DFT results

According to HISS, Mg_Ga-H complex near the a-SiO2/a-InGaZnO4 interface (d_int = 2.7 Å (in a-InGaZnO4, from interface #1)) (remark: one site in one model; shallow levels aren't counted) has a q(EF = E_VBM), a-InGaZnO4 of 2 e and a defect charge state with the Fermi level at the conduction band edge of amorphous InGaZnO4 of 0.00 e. At the TASK level, N on O's site with added F near the interface of amorphous Al2O3 on amorphous InGaZnO4 (6.5 Å into the amorphous InGaZnO4 from interface 1) (remark: one site in one model; shallow levels aren't counted; includes a wider rearrangement of the stack; its depth differs with its charge) shows a q(EF = E_VBM), a-InGaZnO4 of 6 e. At the HSE06 level, C_O-H complex near the a-HfO2/a-InGaZnO4 interface (d_int = 0.9 Å (in a-InGaZnO4, from interface #1)) (remark: one site in one model; shallow levels aren't counted; the passivant doesn't stay bonded at the defect; includes a wider rearrangement of the stack; its depth differs with its charge) shows a q(EF = E_VBM), a-InGaZnO4 of 7 e and a defect charge state with the Fermi level at the conduction band edge of amorphous InGaZnO4 of 5 e.